Calculated properties

Calculations on trigonal ScLaF₆ (space group #164) with PBE yield a mass density of 4.054 g/cc, an average nearest-neighbor distance of 2.231 angstrom, an a of 4.021 angstrom, a c-axis lattice parameter of 8.713 angstrom and an average La-site bond length (8 nearest neighbors) of 2.391 angstrom.